Calculated properties

## Cu in Fm-3m, Al-F pair (Al on Cu's site and F on Cu's site), 108-site supercell
r²SCAN results
remark: this method missed its lab check on indium's pairs in Cu and Ag
maximum binding energy among the configurations examined (attraction positive): 0.453 eV